Calculated properties

## glassy gallium-selenium (30 at.% Ga and 70 at.% Se)
r²SCAN+rVV10 results
remark: a learned potential made the glass; this method failed its lab check; its conductivities tend to be low
Allen-Feldman thermal conductivity at 100 K: 0.154 W/m-K
Allen-Feldman thermal conductivity at 150 K: 0.166 W/m-K
Allen-Feldman thermal conductivity at 200 K: 0.170 W/m-K
Allen-Feldman thermal conductivity at 250 K: 0.173 W/m-K
Allen-Feldman thermal conductivity at 400 K: 0.176 W/m-K
Allen-Feldman thermal conductivity at 500 K: 0.176 W/m-K